Formula  Space group  System  Functional  Remark  Result
Ruddlesden-Popper Sr4Zr3O10  -  (001) film at -2% biaxial strain, space group P21/c, the ideal Ruddlesden-Popper cell's axes a ≤ b  LDA  the same calculation in PBEsol on the r2SCAN+rVV10 structure missed its lab check; the Ruddlesden-Popper cell can't hold tilts that may lower it  ion-clamped dielectric constant in the a direction 4.48; ε∞ (E ∥ b) 4.48; clamped-ion dielectric constant in the c direction 4.44
the reactant complex of the gas-phase silylation Cu(acac)2 + SiH2Cl2 → Cu(SiHCl2)(acac) + Hacac  -  doublet; Hacac: acetylacetone (enol), acac: acetylacetonate  ωB97M-V//ωB97X-D3(BJ)  not checked against measurements  enthalpy change from the free reactants at 298 K -26.8 kJ/mol
fluorinated Y2O3(111) surface of the bixbyite phase at a F coverage of 3.1 nm⁻²  -  reaction Y* + 3 F* + 3 HCOOH(g) → Y vacancy + Y(HCOO)3(g) + 3 HF(g) at a top Y atom (originally bonded to 3 O and 3 F), 1.94 nm² cell  ωB97M-V//r2SCAN+rVV10  r2SCAN+rVV10 missed its lab check on which materials etch  energy of the overall reaction per atom removed 8.33 eV
hydroxylated anatase TiO2(001), with 4.7 terminal OH per nm²  -  surface O atom (bonded to H and Ti, and to Mo of the adsorbate; donating an H bond to O; 0.1 Å above the adsorbate-free surface's top heavy atom) beside intact adsorbed MoOCl4, coverage 0.78 per nm²  r2SCAN+rVV10  the real surface's full reconstruction is left out  length of the O–H bond 1.01 Å; length of the O–Ti bond 1.85 Å; surface–adsorbate O–Mo bond length 2.35 Å; H···A contact length of the donated hydrogen bond (A = O) 1.55 Å
alpha-Al2O3  R-3c  C on Al's site next to Zn on Al's site, charge +1, spin 1/2, about C1 symmetry, nucleus: Al with 6 O at 1.86 to 1.96 Å, 1.91 Å from the atom with the most spin  PBEsol on HSE06 geometries  -  e²qQ/h of ²⁷Al 2.14 MHz; Voronoi atomic spin population ρ -0.004 electrons
step in which adsorbed Hf(NH2)Br3 and adsorbed H react to give adsorbed Hf(NH2)Br2 and adsorbed HBr on Hf/N-terminated HfN(100)  -  -  RPBE//rev-vdW-DF2  a lower path, on which other bonds change too, may exist; freeing the products takes more than this barrier; a reactant or product has no intact minimum  reaction barrier referenced to the separately adsorbed reactants 3.17 eV
bare Al(111)  -  ordered monolayer of the amine C4H11N (R-NH2 → RNH2*, R = butyl), 3.63 molecules per nm², 1 per cell  optB88-vdW on rev-vdW-DF2 geometries  this kind of calculation missed its lab check; such changes were mostly too negative; noisy by about 0.05 eV; a thicker slab binds a little more weakly  work function shift ΔΦ on coating -2.38 eV
orthorhombic NiSi  Pnma  freestanding 1.28-nm-thick (100)-oriented thin film, 20 atomic layers, both faces Si-terminated and cut 0.87 Å above the next Ni layer, with 5.4 O atoms/nm² adsorbed in an ordered layer on the top face, 300 K, current along [001]  r²SCAN  not checked against measurements  ballistic-limit G/W (chemical potential shift Δμ = -0.2 eV) 5.12 G₀/nm; ballistic-limit G/W (chemical potential shift Δμ = -0.1 eV) 5.14 G₀/nm; ballistic-limit G/W (chemical potential shift Δμ = +0.1 eV) 5.01 G₀/nm; ballistic-limit G/W (chemical potential shift Δμ = +0.2 eV) 4.80 G₀/nm
SiO2 on Si0.75Ge0.25(001) strained to the silicon lattice  -  Si dangling bond (backed by two Si and one Ge, a model of the Pb1 centre) near the interface, 1.0 Å into the Si0.75Ge0.25 from interface 1, total charge 0, reaction: Si-Cl + H2O → Si-OH + HCl  r2SCAN+rVV10  one path at one site in one model; an end point may not be fully relaxed; not checked against measurements  initial-state energy relative to the isolated neutral passivated site and gas-phase H2O -0.53 eV; relative energy of the transition structure (zero: neutral passivated defect alone + gaseous H2O) 0.61 eV; relative energy of the final state (zero = neutral passivated site alone + H2O gas) -0.04 eV
monoclinic ordered Ga0.125Al0.875N  Cm  point defect Sr_Ga, an ordered alloy, with the pure elements as reservoirs  r2SCAN with HSE06 band edges  not converged with the cell's size; not checked against measurements  formation energy (EF = Eg/2) 3.21 eV; stable charge state q at midgap EF -1 e
monoclinic ordered In0.125Al0.875N  Cm  point defect Pt_i, an ordered alloy  r2SCAN with HSE06 band edges  a lower state may be missing; spin-orbit coupling matters here, and is left out; less sure for a partly filled d or f shell; the host's gap may be too narrow  (+/0) charge transition level above the VBM 1.50 eV; (+/0) charge transition level below the CBM 3.03 eV
TiSi  Pnma  interstitial P, most stable site, P next to 4 Ti and 4 Si  r²SCAN  -  P Bader charge -1.60 e; P Bader volume 16.0 Å³